r²SCAN+U predicts that AgCu₅Ge₅BO₁₈ (P1) has a density of 3.67 g/cm³.
r²SCAN gives Ni₃Si₅P (P3m1) a net moment of 0.00 μB/atom.
r²SCAN gives the (331) surface of antifluorite Rh₂As a work function of 4.68 eV.
r²SCAN+U+rVV10 predicts that the (20-1) surface of Cu2V4O11 (C2/m) (remark: perhaps lowered by a distortion) has a surface energy of 0.69 J/m2.